Computed values

InAl2P2N (space group No. 156) by DFT-r2SCAN => wavenumber of the lowest-lying optical phonon at the Brillouin zone centre (negative if imaginary) 78.01 cm^-1, direction-averaged lattice contribution to the thermal conductivity at 300 K 30.68 W/(m·K), basal-plane (⊥ c) lattice thermal conductivity at T = 300 K 35.46 W/(m·K), phonon thermal conductivity along the c-axis at 300 K 21.13 W/(m·K), average κL at 300 K (isotopically pure) 30.74 W/(m·K)
MnPd2In (space group Fm-3m), at 10 GPa by TPSS => net magnetization 1.04 μB/atom
barium rhenium hydride Ba2ReH7 (space group No. 8), -1.6% biaxial strain in the (001) plane by DFT-r2SCAN => calculated Eg^dir 1.950 eV
Ni2CuAl intermetallic (space group No. 139), +1% biaxial strain in the (001) plane, other dimensions held by DFT-r2SCAN => average distance from each atom to its closest neighbor 2.482 Å, shortest Al–neighbor distance in the first coordination shell 2.482 Å, longest Al–neighbour distance in the first coordination sphere 2.666 Å